Within LC-ωPBE-D3(BJ)/SMD//B3LYP-D4, the SiF$_3$-N(SiH$_3$)$_2$ + H$_3$O⁺ acid hydrolysis reaction in water (Si–N cleavage, silicon nitride cluster model) (2 additional explicit water molecules, 1 M etchant, associative mechanism) (remark: this method missed its lab check; in ωB97M-V/SMD it lies below a neighboring minimum, so is no barrier from that side) is found to have a Gibbs energy ΔG of transition state 3 (hydrogen transfer step) with respect to infinitely separated reactants at 25 °C of 29.8 kJ/mol.

Within HSE06 hybrid DFT, interstitial F near the interface of Si4O5N2 on Si(001) (0.6 Å into the amorphous Si4O5N2 from interface 2, bonded to 1 Si at charge +1, bonded to 1 Si at charge -1) (remark: one site in one model; its rebonding leaves an atom further out short of a bond; this method missed its lab check) is found to have an A$_{iso}$(29Si) of the atom with the highest spin population, q = 0 of -108.2 MHz.

AlAs (F-43m) with Sn on 3.12% of the Al sites (6.8×10²⁰ cm⁻³) (periodic array of neutral dopants, at the undoped r2SCAN lattice, no spin-orbit coupling) was studied in LAK on r2SCAN geometries (remark: not checked against measurements; its carriers are neither clearly free nor bound), where its spin magnetic moment per dopant atom equals 0.35 Bohr magnetons, its local magnetic moment of Sn equals 0.05 Bohr magnetons and its spin magnetic moment on the atoms coordinating Sn equals 0.07 Bohr magnetons.

The Mn–N complex (Mn$_\text{Ga}$–N$_\text{i}$) in hexagonal gallium mononitride (charge-state-specific ground-state geometry) was studied in r2SCAN meta-GGA (remark: not checked against measurements), where its lowest principal elastic dipole moment at charge 0 (positive sign: defect expands the lattice) equals 8.9 eV, its middle principal value of the elastic dipole tensor P$_{ij}$ at q = 0 (positive = expands the crystal) equals 10.6 eV and its P$_1$ in the 0 charge state (elastic dipole principal values ordered P$_1$ ≥ P$_2$ ≥ P$_3$, positive for dilatation of the crystal) equals 21.2 eV.

S on Si's site with added H near the interface of SiO2 on Si0.75Ge0.25(001) strained to Si (z = 3.9 Å into Si$_{0.75}$Ge$_{0.25}$, with z = 0 at interface 1) was studied in HSE06 hybrid DFT (remark: one site in one model; not checked against measurements), where its passivation reaction energy relative to H$_2$ molecules, with the Fermi level at Si$_{0.75}$Ge$_{0.25}$ midgap (negative if exothermic) equals -0.51 eV.

an N vacancy near the interface of SiO2 on Si3N4 (model 2) (interface 2, depth 4.9 Å into a-Si$_3$N$_4$, 3 silicon neighbors) was studied in r2SCAN meta-GGA (remark: one site in one model; a metastable level in HSE06; the glass itself may hold the carrier; the carrier is trapped on other atoms nearby; its rebonding leaves an atom further out short of a bond; the same calculation in HSE06 missed its lab check), where its ε(+2/+1) − E$_{VBM}$, a-Si$_3$N$_4$ equals 0.44 eV.

Within r2SCAN on HSE06 geometries, the Ti–O complex (Ti$_\text{Hf}$–O$_\text{i}$) in monoclinic hafnium(IV) oxide (P2$_1$/c, no. 14) (charge -1, spin 1/2, about C1 symmetry, nucleus: Hf with 8 O at 2.06 to 2.31 Å, 2.18 Å from the atom with the most spin) (remark: this charge is never the stable one; the isotropic part lacks core polarization) is found to have an isotropic hyperfine coupling constant of ¹⁷⁷Hf of -18.8 MHz and an axial part (A∥ − A$_{iso}$)/2 of the ¹⁷⁷Hf hyperfine tensor of -0.68 MHz.

Within HSE06 hybrid DFT, a Ni substitutional (Ni$_\text{C}$) in cubic diamond (carbon) (charge -2, spin 1, about C3v symmetry, nucleus: Ni with 4 C at 1.77 to 1.78 Å, part of the defect and with the most spin) (remark: transition-metal guests' couplings missed their lab check; the orbital term is left out, and may be large) is found to have a ⁶¹Ni anisotropic hyperfine coupling (A$_∥$ − A$_{iso}$)/2 of 25.9 MHz.

Within r2SCAN+rVV10, Hf(OiPr)4 adsorbed on Si0.5Ge0.5(100)-(2×1), with one H on each dimer atom (molecular adsorbate, areal density 0.41 nm⁻²) (remark: one random arrangement of the alloy; at best metastable, as a reacted form is lower in r2SCAN+rVV10) is found to have an E$_{def}$(surface) of 0.01 eV, an adsorbate distortion energy of 0.03 eV, an adsorbate-slab interaction energy, excluding deformation energies of -0.83 eV and a nonlocal dispersion component of E$_{ads}$ of -0.64 eV.

Within ωB97M-V without VV10//ωB97X-D3(BJ), gaseous Zr(NMe2)3(SMe) (name: tris(dimethylamido)(methanethiolato)zirconium) is found to have a molecular dipole moment of 2.56 D.

Fe diffusion by exchange with a vacancy in niobium disilicide (P6$_2$22, no. 180) (Nb-site substitutional–vacancy pair, vacancy also on the Nb site) was studied in r2SCAN meta-GGA (remark: not checked against measurements), where its solute–vacancy binding energy (positive = attractive) equals 0.23 eV.

the transition state for diffusion of B into the Si-terminated hexagonal MoSi2(10-11) surface (between the most favorable site in the first 2.15 Å below the surface and the most favorable one 2.15–4.3 Å down, 1.4 B atoms/nm²) was studied in rev-vdW-DF2 (remark: the saddle leads to a state with a displaced host atom), where its largest host-lattice atomic displacement u$_{max}$ equals 1.87 Å and its host strain energy E$_{strain}$ equals 2.75 eV.

The reaction Si-O + CH3OH → Si-OCH3 + H-O of one molecule with one Si-O bond in SiCO glass without hydrogen (carbon content 9 at.%, represented by Si$_{42}$C$_{10}$O$_{64}$) (initial state with the molecule beside one typical 1.67 Å bond, which joins the target Si (neighbors: 3 O, 1 C) to the leaving O (neighbors: 2 Si, bond angle 131°)) was studied in r2SCAN+rVV10 (remark: the glass is a bond-switching model; other bonds change too), where its separation between the Si under attack and the departing O equals 1.67 Å, its internuclear distance r between the attacked silicon and the oxygen of the attacking molecule equals 6.49 Å, its distance of the transferred hydrogen atom from the molecule's oxygen atom equals 0.97 Å and its separation between the departing oxygen and the hydrogen being transferred equals 5.27 Å.

Within r2SCAN meta-GGA, C on In's site in InAl3As4 (P-43m) (an ordered alloy) is found to have an unpaired electron count at charge +1 of 0.0, an unpaired electron count at charge 0 of 1, an unpaired electron count at charge -1 of 0.0 and a local magnetic moment on the C atom in charge state 0, within its PAW sphere of 0.13 Bohr magnetons.

Cr at the Σ9 (221)[1-10] symmetric tilt grain boundary in bcc Mo (one solute atom per 0.89 nm²) was studied in DFT (PBEsol) (remark: only its sign in r2SCAN was checked against measurements), where its change in ideal work of separation per segregant atom, Rice-Wang thermodynamic model, segregant at its most favourable site on either fracture surface (negative if embrittling) equals 0.92 eV.

Within r2SCAN meta-GGA, a Ga substitutional on C (Ga$_\text{C}$) in silicon carbodiimide nitride (Aea2, no. 41) is found to have a nearest-neighbor Ga-N distance (charge state 0) of 1.68 Å, a displacement of Ga from the lattice site in charge state 0 of 0.24 Å, a nearest-neighbor Ga-N distance (charge state -1) of 1.69 Å, a displacement of Ga from the lattice site in charge state -1 of 0.09 Å, a nearest-neighbor Ga-N distance (charge state -3) of 1.80 Å and a displacement of Ga from the lattice site in charge state -3 of 1.20 Å.

Ti on the Mo sublattice in 2D Janus MoSSe (2H, free-standing monolayer) was studied in dielectric-dependent range-separated hybrid r2SCAN, where its most stable charge state for E$_F$ at midgap equals -1 e, its maximum stable charge state equals 1 e and its smallest stable q (signed) equals -2 e.

The reaction GeH3C4H9(g) → GeH2C4H9* + H* (dissociative adsorption) at neighbouring atoms of two dimers in one row (bare Si and bare Si) on otherwise H-passivated Si(001)-2×1 surface (periodic surface cell, 2.36 nm²) was studied in HSE06-D3(BJ)//r2SCAN+rVV10 (remark: r2SCAN+rVV10 missed its lab check on barriers; the saddle may be that of another motion), where its ΔE‡ (from the adsorbed state) equals 0.16 eV, its transition state energy with respect to the isolated reactants equals -0.56 eV, its activation energy of the reverse reaction equals 2.40 eV and its overall energy barrier (largest rise from any state to a later one) equals 0.16 eV.

the dissociation of adsorbed CFO into adsorbed CF and O on Pt(111) was studied in harmonic transition-state theory on rev-vdW-DF2 (remark: this method missed its lab check on barriers), where its log10 of the rate constant of the forward reaction in s⁻¹ at 200 °C equals -11.9, its log10 of the rate constant of the forward reaction in s⁻¹ at 300 °C equals -7.8, its log10 of the rate constant of the forward reaction in s⁻¹ at 400 °C equals -4.9 and its base-10 logarithm of the per-site reverse rate constant in s⁻¹ at 300 °C and unit coverages equals -2.6.

An ordered monolayer of the sulfonic acid C4H10O3S (R-SO3H → RSO3* + H*, R = butyl, H* on a surface anion) on bare hexagonal La2O3(0001) (3.74 molecules per nm², 2 per cell) was studied in rev-vdW-DF2 (remark: this kind of calculation missed its lab check; such changes were mostly too negative; includes a rearrangement of the surface), where its Φ$_{coated}$ − Φ$_{uncoated}$ (step in E$_{vac}$ at zero band bending) equals -0.74 eV.

Pd5 adsorbed on single-layer 1T-HfS$_2$ (lowest in energy among the heaped or upright isomers) was studied in r2SCAN+rVV10, where its shortest Pd-Pd bond length in the cluster equals 2.61 Å, its shortest distance to a surface S atom equals 2.29 Å, its net Bader charge of the cluster equals 0.03 e, its cluster-projected net spin moment, Hirshfeld scheme equals 0.0 Bohr magnetons and its adhesion energy from a single-point free-cluster reference at the supported geometry (positive if bound) equals 7.97 eV.

Mo on In's site next to interstitial H in bixbyite In2O3 (Ia-3) (on the In site with 6 O neighbours at a mean 2.19 Å, net spin 1 μB at charge +3 and 2 μB at charge +2) was studied in HISS (remark: the pair isn't bound at some charges; the host also self-traps holes; from an extrapolated curve; such barriers missed their lab check, and real ones can be far lower), where its classical activation energy for hole capture at charge +2, from the CC diagram equals 0.30 eV.

Within r2SCAN+rVV10, the band of the bend of OH bonded to Si (mixed with the Si-O stretch of OH bonded to Si; motion of the slab's own bonds; the lower in wavenumber of 2 such; one mode per cell) at the reacting site before the step O-MoCl4* + H2O → O-MoCl3(OH)* + HCl (earlier: MoCl5 binds at O-H and loses Cl as HCl) on (101)-oriented alpha-cristobalite SiO$_2$ with 4.9 Q3 Si-OH surface sites per nm² (supercell cross-section 1.6 nm²) is found to have an assigned motion's contribution to the vibrational band of 41 %.

Within BEEF-vdW on rev-vdW-DF2 geometries, an ordered monolayer of the thiol C6HF5S (R-SH → RS* + ½ H2, R = pentafluorophenyl) on bare Al(111) (4.15 molecules per nm², 2 per cell) (remark: this kind of calculation missed its lab check; such changes were mostly too negative; a thicker slab binds a little more weakly) is found to have a coating-induced work function change of 1.20 eV.

Within ωB97M-V/C-PCM//B3LYP-D4, the aqueous cleavage of the Si-O bond of Si(GeH3)3-OH (a cluster model of SiGe) by HF2⁻ (3 further explicit waters, etchant at 1 mol/L, associative path) (remark: this method missed its lab check) is found to have an effective activation Gibbs energy at 25 °C (maximum rise above the lowest preceding minimum, reactants included) of 53.5 kJ/mol and a log10 of the Eyring rate constant per bond (s⁻¹) at 25 °C and 1 M etchant of 3.4.

Within PBEsol (partly with r2SCAN force constants) + T-matrix and Boltzmann transport, Al at an interstitial site (Al$_\text{i}$) in cubic boron monophosphide (q = +2, S = 1/2, n$_{def}$ = 1 × 10²⁰ cm⁻³, no scattering by free electrons or holes) (remark: the same calculation in r2SCAN missed its lab check on dopants that give free carriers; leaves out scattering by the defect's spin or reorientation; from a small supercell, whose images affect the defect strongly; sensitive to a small gap between the defect's levels) is found to have a κ$_L$ reduction at 300 K of 55 % and an additional thermal resistivity at 300 K of 2.5 m K/kW.

Within TASK, a Ge dangling bond (backed by two Si and one Ge) near the interface of SiO2 on relaxed Si0.5Ge0.5(001) (0.6 Å into the Si0.5Ge0.5 from interface 2) (remark: one site in one model; the same calculation in HSE06 failed its lab check on Si and SiC) is found to have an E$_t$ − E$_v$ (0/-1), Si$_{0.5}$Ge$_{0.5}$ of 0.35 eV.

Within HSE06 hybrid DFT, an Ir substitutional on Ti (Ir$_\text{Ti}$) in tetragonal strontium titanium trioxide (I4/mcm, no. 140) (charge +1, spin 1, about C1 symmetry, nucleus: Ir with 6 O at 1.88 to 1.98 Å, part of the defect and with the most spin) (remark: transition-metal guests' couplings missed their lab check; much of the isotropic part may be the PAW potential's error; the PAW potential made test molecules' isotropic parts too large; some of the distortion may be the host's own; the orbital term is left out, and may be large; the isotropic part lacks core polarization; in a test radical the isotropic part was over 25% off the all-electron value) is found to have an isotropic ¹⁹³Ir hyperfine coupling a of -77.4 MHz.

Within HISS + transition-state theory with a kT/h prefactor, a threefold-coordinated In atom (two As neighbors, one O neighbor, one dangling bond) near the HfO$_2$/In-terminated InAs(001) interface (0.3 Å into the InAs from interface 1, the upper cation-terminated (001) face of InAs against HfO2, total charge +1, reaction: In-H → bare In + H in a nearby bond) (remark: one path at one site in one model; the bonds that change differ from those named; an end point may not be fully relaxed; not checked against measurements) is found to have a log10 k$_r$ (s⁻¹, ZPE-corrected, T = 125 °C) of 9.0 and a log10 k$_r$ (s⁻¹, ZPE-corrected, T = 400 °C) of 10.8.

the elementary step AlH(CH$_3$)$_2$* → AlH(CH$_3$)* + CH$_3$* over the Al/Rh termination of RhAl(110) after deposition of 15.8 Al atoms per nm² (cell cross-section 1.01 nm^2) was studied in optB88-vdW//rev-vdW-DF2 (remark: the same calculation in rev-vdW-DF2 missed its lab check on clean surfaces' barriers; the surface itself rearranges; the clean surface's value is doubtful), where its ΔΔE_TS (covered − clean, each vs. gas phase) equals 0.53 eV.

Sn on Ru's site in amorphous Ru70Ta30 (mean over sites) was studied in PBEsol on r2SCAN geometries (remark: not checked against measurements; a learned potential made the glass), where its substitutional formation energy referenced to bulk Sn and bulk Ru equals 0.48 eV.

Within HSE06 hybrid DFT, the O interstitial near the SiO$_2$/4H-SiC(11-20) interface (0.6 Å from interface 1 in a-SiO$_2$, bonded to 2 Si for q = +2 and to 2 Si for q = -2) (remark: one site in one model; a metastable level; its rebonding leaves an atom further out short of a bond; not converged with the cell's size; its depth differs with its charge; this method missed its lab check) is found to have a position of the -1/-2 charge transition level relative to the valence-band maximum of 4H-SiC of 2.06 eV, a -1/-2 transition level below the CBM of 4H-SiC of 1.08 eV, an ε(-1/-2) − E$_{VBM}$, a-SiO$_2$ of 4.45 eV and a depth of the (-1/-2) defect level below the conduction band edge of amorphous SiO$_2$ of 3.02 eV.